Se6TiV2, neutral Ti-on-vanadium antisite in a sheet, 27 atoms per supercell by DFT (LDA) (remark: doubtful) -> total spin moment per cell 3.615 μB
AuGa, (10-10)-oriented slab, ~10 Å thick by DFT (LDA) -> WF 4.50 eV
GaGePt2Y [P4/nmm], (100) surface plane, 8.3 Å thick film by DFT (PBEsol) -> specific surface energy 1.32 J/m^2
ordered AgBTe0.5Se1.5 [P1] by DFT (r2SCAN) -> harmonic mean of the directional hole effective masses 0.326 m₀, median photon energy of the optical transitions 4.793 eV
MoSe4V [Pmma] by optB86b-vdW -> N(E) within ~0.4 eV of EF 0.584 states/eV per atom, degree of spin polarisation around EF -11.10 %, highest spin moment of any atom 0.487 μB
Ag4Se8Sn3 [R-3m], neutral Se-on-Sn antisite, 30 atoms per supercell by DFT (r2SCAN) -> N(E) within ~0.4 eV of EF 0.268 states/eV per atom
NbNi8, (100)-oriented slab, ~11 Å thick ({110} of the parent cubic lattice), outermost Ni replaced by Cu by DFT (PBEsol) -> N(E) within ~0.2 eV of EF 1.068 states/eV per atom, degree of spin polarisation around EF -11.18 %, highest spin moment of any atom 0.114 μB
Co4NbW [F-43m] by DFT (PBEsol) -> N(E) within ~0.4 eV of EF 1.577 states/eV per atom, degree of spin polarisation around EF -5.26 %, highest spin moment of any atom 0.218 μB